zinc-blende Si0.5Ge0.5 in F-43m, (O_{i}–H_{i}) defect complex, ordered compound, not a random alloy, M_tot(q = 0) = 1 μB, M_tot(q = -1) = 0 μB by HSE06 + one-dimensional multiphonon theory (remark: one charge is never the lowest (negative U); the carrier changes its orbital on the way; from an extrapolated curve; near or past the s-wave limit, so it only shows fast capture; such values missed their lab check badly, and real capture can be far faster) -> hole capture cross section by direct multiphonon emission at 300 K for the defect in charge state -1 2.5e-13 cm², hole capture cross section by direct multiphonon emission at 150 K for the defect in charge state -1 4.6e-13 cm², hole capture cross section by direct multiphonon emission at 450 K for the defect in charge state -1 1.6e-13 cm², hole trapping coefficient at 300 K via direct multiphonon emission, trap charge state -1 prior to capture 4.2e-06 cm³/s, activation energy of the hole capture cross section near 300 K for charge state -1 -0.03 eV
TiB2 in P6/mmm, N trapped at a vacancy of B, N next to 3 B by r²SCAN -> Bader charge on N -1.98 e, volume of the N atom's Bader basin 10.7 Å3
zinc-blende GaAs in F-43m, Ga on As's site next to Zn on Ga's site, charge 0, spin 1/2, about Cs symmetry, nucleus: As with 4 Ga at 2.45 to 2.46 Å, 8.03 Å from the atom with the most spin, mean of 2 alike by HSE (remark: probably depends on the cell's size; the isotropic part lacks core polarization; in a test radical the isotropic part was over 25% off the all-electron value) -> A_iso(⁷⁵As) 7.88 MHz, axial component T of the As-75 hyperfine tensor (A∥ = a_iso + 2T) 8.40 MHz
pristine MgO(100) surface, ligand transfer O* + TaF5 → O-TaF4* + F*, which hands F to a top Mg atom (originally bonded to 5 O), simulation cell with a 1.41 nm² cross-section parallel to the surface by r2SCAN+rVV10 (remark: the saddle may be that of another motion) -> q_Bader(Mg, reacting atom) at the TS 1.76 e, q_Bader(O, reacting atom) at the TS -1.49 e, q_Bader(Ta, reacting atom) at the TS 3.14 e, q_Bader(F, reacting atom) at the TS -0.91 e
O-site vacancy in 1:5 In:Ga amorphous oxide (cation atomic ratio), mean across sites by r²SCAN (remark: a learned potential made the glass; not checked against measurements) -> minimum single-hop barrier for vacancy migration, q = +2 0.74 eV
otherwise uncovered germanium (001) surface with 2×1 periodicity, reaction H* + H* → H2(g) (recombinative desorption) at facing atoms of two dimer rows (Ge-H and Ge-H), cell cross-section 2.56 nm² parallel to the surface by RPBE//r2SCAN+rVV10 (remark: r2SCAN+rVV10 missed its lab check on barriers) -> reaction barrier 1.56 eV, reverse barrier from the adsorbed products 1.22 eV
CdSe in P63mc, Zn on Cd's site at the I2 stacking fault on (0001), charge 0, relative to its site in the bulk by r2SCAN (VASP) (remark: not checked against measurements) -> E_seg (cubic stacking, 0.4 Å from the fault midplane toward the cation face) -0.006 eV, site energy E_site in cubic (ABC) stacking at a distance of 3.1 Å from the central plane of the fault in the anion-face direction -0.007 eV, E_site at d = 4.0 Å from the fault center (cation-face side, hexagonal layer) 0.001 eV, E_site at d = 11.1 Å from the fault center (cation-face side, hexagonal layer) 0.000 eV
gas-phase dissociative electron attachment e⁻ + PCl2(NHtBu) → PCl2⁻ + NHtBu by CCSD(T)//ωB97X-D3(BJ) (remark: not checked against measurements) -> thermochemical threshold at 0 K 1.70 eV
reaction SiCl4* → SiCl3* + Cl* on Si-terminated NbSi2(10-12) precovered with 6.5 CH3 per nm², 1.53 nm² of surface per periodic cell by optB88-vdW//rev-vdW-DF2 (remark: the same calculation in rev-vdW-DF2 missed its lab check on clean surfaces' barriers; the barrier may be too high, as the path starts above the reactants' lowest state; the surface itself rearranges; may include a further rebuilding of the surface; the barrier may be too low, as DFT didn't follow the whole path) -> transition-state energy relative to the gas-phase reactant 0.98 eV
bare anatase TiO2(101), F atom (bonded to Ti of the surface) of reacted ClF3 (split into ClF2 (on O) and F (on Ti)), coverage 0.86 per nm² by PBEsol ΔSCF on r2SCAN+rVV10 geometries (remark: not checked against measurements; other products may be lower) -> F 1s binding energy shift with respect to the mean F bonded to Cl in the free ClF3 molecule (3 atoms) -3.78 eV
cubic SrTiO3 (Pm-3m) doped with Zr on 12.5% of the Ti sites (2.1×10²¹ cm⁻³), without spin-orbit coupling, periodic arrangement of neutral dopant atoms, undoped bulk r2SCAN cell dimensions by LAK on r2SCAN geometries (remark: not checked against measurements; forms that distort the whole host were lower) -> dopant-induced shift of the lowest CBM sublevel 0.052 eV, spectral weight of the lowest level of the split conduction band edge 73 %, doping-induced energy shift of the second level from the bottom of the split CB edge manifold 0.432 eV, spectral weight of the second-lowest sublevel of the split CBM 25 %
adsorbate-free Pt(111) surface, ordered monolayer of the phosphonic acid C11H23O3P (R-PO(OH)2 → RPO3H* + ½ H2, R = undec-10-enyl), 5 molecules per square nanometre, with 1 in the computational cell by optB88-vdW on rev-vdW-DF2 geometries (remark: not checked against measurements; includes a rearrangement of the surface) -> ΔE_rxn per molecule (vs uncoated surface + gas, negative if favourable) -2.10 eV
NO on α-cristobalite SiO2 (101) with 4.9 F per square nanometre, adsorbed as the whole molecule, 0.61 per square nanometre by r2SCAN+rVV10 -> deformation energy of the surface 0.01 eV, adsorbate deformation energy 0.00 eV, interaction energy between the distorted adsorbate and distorted surface -0.19 eV, change in nonlocal dispersion energy on adsorption -0.09 eV, ΔZPE of adsorption 0.02 eV, highest harmonic ν̃ of the adsorbate 1964 cm-1
an extra N atom in amorphous W2C, mean over cells by r²SCAN (remark: not checked against measurements; a most stable site has a host atom moved to another place, and a lower one may have been missed; a learned potential made the glass) -> zero-point shift in the most-stable-site solution energy relative to N2(g) 0.03 eV
BPSG oxide with atomic ratios B/Si = 3/14 and P/Si = 2/14 (simulation cell Si28B6P4O75), reaction Si-O + HBr → Si-Br + H-O of one molecule with one Si-O bond, one site picked for a low TS, d(Si–O) = 1.62 Å, CN(attacked Si) = 4 O, CN(leaving O) = 2 Si, θ(Si–O–Si) = 137°, pre-reactive complex by r2SCAN+rVV10 (remark: the glass is a bond-switching model) -> Bader charge on the attacked Si atom 3.27 e, Bader charge of the leaving oxygen -1.63 e, net atomic charge of the molecule's Br from Bader analysis -0.18 e, Bader charge q(H) of the transferred atom 0.19 e
H_i in a-In-Hf-O (In:Hf = 5:1), 155-atom model no. 5 by r²SCAN (remark: a learned potential made the glass; not checked against measurements) -> ⟨E⟩ over all O sites minus E of the most stable configuration found, charge state +1 0.70 eV, site-to-site energy standard deviation over all O sites, charge +1 0.37 eV